According to r²SCAN, weberite Sr2Sb2O7 has a net magnetic moment μ of 0.0 μ_B/atom.